First-principles data

Formula & Symmetry & System & Theory & Result \\
\hline
indium gallium arsenide (In$_{2}$GaAs$_{3}$) & P3m1 & (11$\bar{2}$0) surface, 4.3 Å thick layer & PBE & surface energy 0.4 J m-2 \\
zirconium rhodium bismuth antimonide (Zr$_{2}$Rh$_{2}$BiSb) & R3m & (11$\bar{2}$0) surface, 9.0 Å thick layer & revPBE & ionization potential 3.9 eV \\